Computed values

cubic ordered Al<sub>0.75</sub>Ga<sub>0.25</sub>As in No. 215 by HSE06 (remark: doubtful: it includes the strain energy of another functional's geometry) -> ΔE<sub>mix</sub> vs. F-43m AlAs and F-43m GaAs 1.965 meV atom⁻¹
luzonite AlGa3As4 in P-43m by PBE -> ΔE<sub>mix</sub> vs. F-43m AlAs and F-43m GaAs 2.802 meV atom⁻¹